First-principles data

| Crystal | Space group | System | Method | Result |
|---|---|---|---|---|
| Ta3N5 | Cmcm | -1.2% biaxial strain in the (001) plane | CHGNet 0.3.0+D3(BJ) (machine-learned potential) | energy relative to the unstrained cell 4.398 meV/atom; mean in-plane stress, positive in tension -4.406 GPa |
| 3R-MoS2 | R3m | +2.25% shear strain between [0001] and [11-20] | SevenNet-l3i5+D3(BJ) (machine-learned potential) | energy relative to the unstrained cell 0.359 meV/atom; shear stress 0.291 GPa |
| Hf3SnSe2S6 | - | 2D form, +0.75% biaxial strain in its plane | DFT-PBE | energy relative to the unstrained cell 1.172 meV/atom; mean in-plane stress, positive in tension 0.613 N/m |
| Li4InVO6 | Cm, no. 8 | +1% biaxial strain in the (001) plane, other dimensions held | DFT-PBE | energy relative to the unstrained cell 0.918 meV/atom; mean in-plane stress, positive in tension 1.183 GPa |